DFT-PBEsol run on Hf3ZrCN2 in I4mm finished: incompressibility = 224 GPa
DFT-PBEsol run on HfTiNbPd in Cmm2 finished: density of states within about 0.4 eV of the Fermi energy = 0.948 states/eV per atom
r2SCAN+SOC run on ScTi3 in Cmcm finished: atomic volume = 18.8 A^3/atom
DFT-r2SCAN run on BaMgPt2In in I-4m2 finished: ρ × λ parallel to the c axis = 17.58 10⁻¹⁶ Ω m²
vdW-DF3-opt1 run on SbAs3O4F4 in P1 finished: atomic volume = 16.0 A^3/atom
DFT-PBEsol run on CrPb2 in P6422 finished: magnetic moment = 1.36 Bohr magnetons per atom
DFT-PBEsol run on LiAuH2 in R-3m finished: atomic volume = 10.0 A^3/atom
DFT-PBEsol run on CsCl-type ruthenium aluminide (remark: without LO-TO splitting) finished: highest Γ-point phonon frequency = 322 cm-1
r2SCAN-L run on BaPt4O8 in R-3m (remark: doubtful: it includes the strain energy of another functional's geometry) finished: formation enthalpy = -0.86 eV/atom
LAK run on InAlPSb in R3m finished: calculated band-gap energy = 0.00 eV
optB88-vdW run on Ba3Fe2S6 in I4/mmm (remark: not the ground state; doubtful: it includes the strain energy of another functional's geometry) finished: formation enthalpy = -1.49 eV/atom
DFT-PBEsol run on B4As3P in P-43m finished: average electron effective mass = 0.30 m_0
DFT-PBEsol run on CsPbBiI6 in P312 finished: atomic volume = 52.0 A^3/atom
DFT-r2SCAN run on SrInSnH in P3m1 finished: calculated band-gap energy = 0.66 eV
WC run on ordered Sn0.5Si0.5O2 in Cmmm, -1% uniaxial strain along [001] finished: calculated band-gap energy = 2.17 eV
PET-OMat-S+D3(BJ) (machine-learned potential) run on InGa5As6 in P3m1 finished: C44 = 28.91 GPa, polycrystalline Poisson's ratio ν (Hill average) = 0.270, hardness (Vickers, empirical estimate) = 5.174 GPa, longitudinal acoustic velocity (polycrystalline average) = 4.533 km s⁻¹, isotropic aggregate VS = 2.545 km s⁻¹, θD from elastic constants = 292.8 K